First-principles data

PBEsol gives Cu substituting for Mn in MnAl (space group Pm-3m) (1 in 16) a near-Fermi-level density of states (DOS, window half-width ≈ 0.4 eV) of 0.951 states/eV per atom, a spin polarisation in the vicinity of the Fermi level of -69.64 %, a total spin moment per cell of 27.02 μB and a highest spin magnetic moment among all atomic sites of 2.224 μB.